- amorphous InGaZnO4 (cooled at 3 K/ps), In atom (bonded to 6 O at 2.06 to 2.23 Å), defect-free, quenched sample 2: r2SCAN with semicore states (remark: such values missed their lab check, which had only other elements; a learned potential made the glass; the sign means little, as η is near 1) ¹¹⁵In quadrupolar coupling constant C_Q 182 MHz